excess Ti atom in non-crystalline AlN, charge state +1, averaged over cells / HSE06 on r2SCAN geometries (remark: not checked against measurements; a learned potential made the glass; charge or spin leaves the guest in some cells; an electronic state is unsure; a lower path may be missing) / barrier for 10 Å migration out of its deepest site: 3.69 eV
added Zn atom in a-SiOCN (11% H), charge state 0, averaged over cells / r2SCAN+rVV10 on r2SCAN geometries (remark: not checked against measurements; the glass is a bond-switching model; a lower path may be missing; an electronic state is unsure) / barrier for 10 Å migration out of its deepest site: 2.69 eV
excess Ni atom in non-crystalline TiSi2O6, charge state +2, averaged over cells / r²SCAN (remark: not checked against measurements; a learned potential made the glass) / barrier for 10 Å migration out of its deepest site: 1.59 eV
excess In atom in non-crystalline Ga2O3, charge state +3, averaged over cells / DD-PBE0 on r2SCAN geometries (remark: not checked against measurements; a learned potential made the glass) / barrier for 10 Å migration out of its deepest site: 2.96 eV
an extra Ir atom in amorphous ZnSnO3, charge +3, mean over cells / r2SCAN+rVV10 on r2SCAN geometries (remark: not checked against measurements; a learned potential made the glass; a saddle is unconfirmed) / barrier for 10 Å migration out of its deepest site: 3.88 eV
an extra Sn atom in phosphosilicate glass with one P to eight Si, charge 0, mean over cells / HSE06 on r2SCAN geometries (remark: not checked against measurements; the glass is a bond-switching model; an electronic state is unsure; a lower path may be missing; charge or spin leaves the guest in some cells) / barrier for 10 Å migration out of its deepest site: 3.21 eV
an extra Au atom in amorphous Al2O3, charge +1, mean over cells / HSE06 on r2SCAN geometries (remark: not checked against measurements; a learned potential made the glass; a lower path may be missing) / barrier for 10 Å migration out of its deepest site: 3.16 eV
excess Ti atom in non-crystalline Si3N4, charge state +1, averaged over cells / HSE06 on r2SCAN geometries (remark: not checked against measurements; a learned potential made the glass; the guest binds to a flaw of the glass in some cells; a lower path may be missing; charge or spin leaves the guest in some cells) / barrier for 10 Å migration out of its deepest site: 4.09 eV
excess Rh atom in non-crystalline TeO2, charge state +1, averaged over cells / r2SCAN+rVV10 on r2SCAN geometries (remark: not checked against measurements; a learned potential made the glass; a lower path may be missing) / barrier for 10 Å migration out of its deepest site: 2.49 eV
an extra Ir atom in amorphous LaAlO3, charge +1, mean over cells / r²SCAN (remark: not checked against measurements; a learned potential made the glass; an electronic state is unsure; a saddle is unconfirmed) / barrier for 10 Å migration out of its deepest site: 3.23 eV
excess Sr atom in non-crystalline HfO2, charge state +2, averaged over cells / PBEsol on r2SCAN geometries (remark: not checked against measurements; a learned potential made the glass; a lower path may be missing; a saddle is unconfirmed; the glass settles at the lowest site, which raises the barrier) / barrier for 10 Å migration out of its deepest site: 5.65 eV
excess Li atom in non-crystalline GeS2, charge state 0, averaged over cells / r2SCAN+rVV10 on r2SCAN geometries (remark: not checked against measurements; a learned potential made the glass; charge or spin leaves the guest in some cells; the guest binds to a flaw of the glass in some cells; the glass settles at the lowest site, which raises the barrier) / barrier for 10 Å migration out of its deepest site: 0.57 eV
excess Ir atom in non-crystalline Ga2O3, charge state 0, averaged over cells / r²SCAN (remark: not checked against measurements; a learned potential made the glass; charge or spin leaves the guest in some cells) / barrier for 10 Å migration out of its deepest site: 3.08 eV
an extra Rh atom in phosphosilicate glass with one P to eight Si, charge 0, mean over cells / DD-PBE0 on r2SCAN geometries (remark: not checked against measurements; the glass is a bond-switching model) / barrier for 10 Å migration out of its deepest site: 1.57 eV
added Ir atom in a-SiOCN (11% H), charge state 0, averaged over cells / PBEsol on r2SCAN geometries (remark: not checked against measurements; the glass is a bond-switching model; a lower path may be missing) / barrier for 10 Å migration out of its deepest site: 3.18 eV